DFT results

CaMn4P12 (Im-3)
functional: r2SCAN
permittivity at 633 nm (ε1): 19
permittivity at 633 nm (ε2): 11

VCrMn2 (Fm-3m)
functional: r2SCAN
permittivity at 633 nm (ε1): 9.2
permittivity at 633 nm (ε2): 23

ScPd12Sn3 (P4/mmm)
functional: r2SCAN
permittivity at 633 nm (ε1): -4.8
permittivity at 633 nm (ε2): 32

VNi4Pt (F-43m)
functional: r2SCAN
permittivity at 633 nm (ε1): -13
permittivity at 633 nm (ε2): 32

ZrTi2NbN4 (P2/m)
functional: r2SCAN
permittivity at 633 nm (ε1): -14
permittivity at 633 nm (ε2): 4.1

Rb2NiBr4Cl2 (I4/mmm)
functional: r2SCAN+U+rVV10
permittivity at 633 nm (ε1): 2.4
permittivity at 633 nm (ε2): 0.76

ScTi4Co5 (P4/mmm)
functional: r2SCAN
permittivity at 633 nm (ε1): 15
permittivity at 633 nm (ε2): 20

ScCo2BC (Cmcm)
functional: r2SCAN
permittivity at 633 nm (ε1): 0.31
permittivity at 633 nm (ε2): 22

Rb2GdF6 (P-62m)
functional: r2SCAN
permittivity at 633 nm (ε1): 1.6
permittivity at 633 nm (ε2): 0.04

Sr3Y4S8 (C2/m)
functional: r2SCAN+rVV10
permittivity at 633 nm (ε1): 2.1
permittivity at 633 nm (ε2): 0.69

LaAl2Ge2 (I4/mmm)
functional: r2SCAN
permittivity at 633 nm (ε1): 9.3
permittivity at 633 nm (ε2): 24

Y2NbC2 (C2/c)
functional: r2SCAN
permittivity at 633 nm (ε1): 3.0
permittivity at 633 nm (ε2): 8.4

MgZn6Ga6 (P6/mmm)
functional: r2SCAN
permittivity at 633 nm (ε1): -48
permittivity at 633 nm (ε2): 30

Sr2InGa4Al3 (P-4m2)
functional: r2SCAN
permittivity at 633 nm (ε1): 4.3
permittivity at 633 nm (ε2): 32

FeRuPtAl (F-43m)
functional: r2SCAN
permittivity at 633 nm (ε1): 12
permittivity at 633 nm (ε2): 26

Sr4NiFe3O12 (Im-3m)
functional: r2SCAN+U
permittivity at 633 nm (ε1): 3.1
permittivity at 633 nm (ε2): 3.9

Hf3NiIr2Ga2Al (Amm2)
functional: r2SCAN
permittivity at 633 nm (ε1): 5.7
permittivity at 633 nm (ε2): 24

La5YN5 (C2/m)
functional: r2SCAN
permittivity at 633 nm (ε1): 5.0
permittivity at 633 nm (ε2): 2.6

Hf2MoSb (P4/mmm)
functional: r2SCAN
permittivity at 633 nm (ε1): 9.6
permittivity at 633 nm (ε2): 20

BaAu2BiSb (P4/nmm)
functional: r2SCAN+rVV10
permittivity at 633 nm (ε1): 3.8
permittivity at 633 nm (ε2): 18

Co2Ni5Ir (Immm)
functional: r2SCAN
permittivity at 633 nm (ε1): -16
permittivity at 633 nm (ε2): 32

La2Pt3CuAs4 (P-4m2)
functional: r2SCAN
permittivity at 633 nm (ε1): 5.7
permittivity at 633 nm (ε2): 13

MgRhAu2 (P4/mmm)
functional: r2SCAN
permittivity at 633 nm (ε1): -3.4
permittivity at 633 nm (ε2): 20

ordered W0.375Mo0.625 (Amm2)
functional: r2SCAN
permittivity at 633 nm (ε1): 3.8
permittivity at 633 nm (ε2): 31

RbB6 (Pm-3m)
functional: r2SCAN
permittivity at 633 nm (ε1): -0.28
permittivity at 633 nm (ε2): 0.36

TiNiB (Cmcm)
functional: r2SCAN
permittivity at 633 nm (ε1): 7.1
permittivity at 633 nm (ε2): 24

IrInSn (F-43m)
functional: r2SCAN
permittivity at 633 nm (ε1): -1.0
permittivity at 633 nm (ε2): 7.7

GaZr2Te4 (P2/m)
functional: r2SCAN+rVV10
permittivity at 633 nm (ε1): 4.7
permittivity at 633 nm (ε2): 6.5

Hf5In2C3 (R-3m)
functional: r2SCAN
permittivity at 633 nm (ε1): 5.5
permittivity at 633 nm (ε2): 19

Ba2PdAl4Si3 (P-4m2)
functional: r2SCAN
permittivity at 633 nm (ε1): 1.8
permittivity at 633 nm (ε2): 16

Co3Si (Pmmn)
functional: r2SCAN
permittivity at 633 nm (ε1): -8.5
permittivity at 633 nm (ε2): 24

Sr2AgZn6Al (C2/m)
functional: r2SCAN
permittivity at 633 nm (ε1): -11
permittivity at 633 nm (ε2): 18